At the PBEsol ΔSCF on r2SCAN+rVV10 geometries level, a C atom (in C11H24N3Zr; bonded to 3 H and N; one of 6 alike) of reacted ZrCp(NMe2)3 (turned into C11H24N3Zr (with H from the slab, on O)) on α-cristobalite SiO2(101) with 4.9 single silanols per nm² (coverage 0.61 per nm²) (remark: its lab check passed, but had no case like this; other products may be lower) shows a BE(C 1s) relative to E_vac of the surface prior to adsorption (single-line experimental calibration) of 291.01 eV.
At the RPBE ΔSCF on r2SCAN+rVV10 geometries level, a C atom (in C14H16Ru; bonded to 3 H and C; one of 2 alike) of reacted Ru(EtCp)2 (split into C14H16Ru (on Ru) and 2 × H (on Ru)) on adsorbate-free Ru (0001) facet (areal coverage of 0.99 per square nanometer) (remark: its lab check passed, but had no case like this; other products may be lower; the hole is probably overscreened in this small cell; a charge-transfer final state, so the main line may lie higher) shows an E_B(C 1s) (E_F = 0, calibrated to one experimental line) of 285.51 eV.